First-principles data

crystal  symmetry  system  theory  remark  result  measured
Al2Nb3HfC2  P3m1  Ta_Nb (site 2 of 3), 1 in 12  LAK  -  density of states within about 0.4 eV of the Fermi level 0.326 states/eV per atom  -
LaSiGeNbO8  I-4m2  -  PBEsol  -  mean electronic relative permittivity 4.724; long-wavelength refractive index (mean over directions) 2.174; birefringence (extraordinary less ordinary index) 0.141  -
VTiC2(110) surface  P4/mmm  4.2 Å film  PBE  doubtful: it includes the strain energy of another functional's geometry  surface energy 1.5 J/m²  -
MgZn2O3  P3m1  neutral Zn vacancy (site 2 of 4), 36-atom cell  PBEsol  -  mean outward shift of the defect site's first shell of neighbours 0.274 Å; largest shift of a host atom 0.391 Å  -
orthorhombic platinum silicide(001) surface  -  8.9 Å film  PET-OMAD-S (machine-learned potential)  -  surface energy 1.7 J/m²  -
epsilon-SnAg3  Pmmn  -  LDA  doubtful: it includes the strain energy of another functional's geometry  formation energy 0.0 eV per atom  formation enthalpy = -16.8 kJ/mol (298 K)
Al4InP3As2(11-20) surface  R3m  8.0 Å film  PBE  -  surface energy 0.7 J/m²  -
ZrHfSe4  C2/m  two-dimensional (2D) nanosheet, 1 layer  r2SCAN+rVV10  doubtful  mean electron effective mass 0.35 electron masses  -
boron nitride (BN)  P-6m2  two-dimensional (2D) nanosheet, 2 layers  PBEsol  doubtful  electron affinity 1.7 eV  BN (cubic, F-43m): electron affinity = -0.3 eV
Mo3WS5Se3  Pm  V_S^0 (site 3 of 5), 24-atom cell, from the pure elements  PBEsol  doubtful: it includes the strain energy of another functional's geometry  formation energy 3.4 eV  -
NiHfSi  I-4m2  V_Si^0, under -0.75% of biaxial strain in the (001) plane (on the ordered crystal's own axes), 24-atom cell  PBE0  -  computed widest gap near the Fermi level 0.701 eV; computed gap between filled and empty levels 0.701 eV  -
MoW2Te2S2Se2  -  two-dimensional (2D) nanosheet  r2SCAN  -  ionization potential 5.3 eV  -
BiNiP(100) surface  Pca2_1  12.0 Å film  PBE  doubtful: it includes the strain energy of another functional's geometry  surface energy 0.4 J/m²  -
GeSiN2O(010) surface  Cc  11.3 Å film  HSE06@PBE  -  computed smallest direct gap 3.930 eV  -
2H-silicon carbide  P6_3mc  -  LDA  doubtful: it includes the strain energy of another functional's geometry  formation energy -0.3 eV per atom  SiC (phase not stated): formation enthalpy = -67 kJ/mol, or -0.347 eV/atom (298 K)
W2Nb(010) surface  Fmmm  11.4 Å film  PET-OMat-S (machine-learned potential)  -  surface energy 2.9 J/m²  -